Computed values

[PBEsol] ordered In0.5Ga0.5N (space group No. 166), at 8 GPa: softest optical mode frequency at q = 0 (negative if unstable) = 140.6 1/cm
[optB88-vdW] ordered Cd0.5Hg0.5Se (space group No. 156), -1.2% uniaxial strain along [1-100]: softest optical mode frequency at q = 0 (negative if unstable) = 24.27 1/cm